With mBEEF, we obtain for tetragonal Bi2Ca3Sr2O2 in P-4m2, No. 115 a formation enthalpy of -1.87 eV/atom.
Calculations on Y2Sc2InN5 in R3m with PET-OMat-S (machine-learned potential) yield a second-order elastic constant C44 of 93.74 GPa, an isotropic Poisson ratio (VRH) of 0.238, a longitudinal sound speed in the polycrystalline material of 7.316 km s⁻¹, an isotropic aggregate V_S of 4.288 km s⁻¹ and a θ_D from the mean sound velocity of 600.8 K.